DFT results

According to GGA-PBEsol, Co2PdPtSi4 in Pm, no. 6 (-1% uniaxial strain along [010]) has a total density of states (TDOS) at EF of 0.274 states/eV per atom.
At the GGA-PBE level, AgCo in Cmmm, no. 65 shows a total density of states (TDOS) at EF of 1.101 states/eV per atom, an average electron speed at the Fermi level of 3.153 10⁵ m/s, a near-EF spin polarization of -75.50 % and a largest atomic spin magnetic moment of 1.915 μB.
According to WC, NbZrN2 in I4_1/amd, no. 141 (+3% biaxial strain in the (001) plane) has a total density of states (TDOS) at EF of 0.459 states/eV per atom.
According to MS2, LaCo2As2 in I4/mmm has a total density of states (TDOS) at EF of 0.425 states/eV per atom, a near-EF spin polarization of 12.37 % and a largest atomic spin magnetic moment of 0.894 μB.
According to GGA-PBEsol, Rh has a total density of states (TDOS) at EF of 1.249 states/eV per atom, an average electron speed at the Fermi level of 6.274 10⁵ m/s, a shear modulus (VRH average) of 164.0 GPa, a Hill-averaged Young's modulus of 413.1 GPa, an elastic tensor component C11 of 447.5 GPa and an elastic tensor component C12 of 205.4 GPa. As measured, it has a shear modulus of 147 GPa (fcc, 298 K, annealed), a Young's modulus of 386 GPa (fcc), a C11 of 413 GPa (fcc, 300 K) and a C12 of 194 GPa (fcc, 300 K).
According to GGA-PBEsol, Ti3Co3SiGe2 in P-62m has a total density of states (TDOS) at EF of 1.014 states/eV per atom and a largest atomic spin magnetic moment of 0.000 μB.
At the GGA-PBEsol level, BiWI in P-6m2, no. 187 shows a total density of states (TDOS) at EF of 0.939 states/eV per atom.
At the r²SCAN level, TiScIn2O6 in I4/m, no. 87 (remark: doubtful: a missing or small moment may come from starting with too little spin, or none) shows a total density of states (TDOS) at EF of 0.234 states/eV per atom.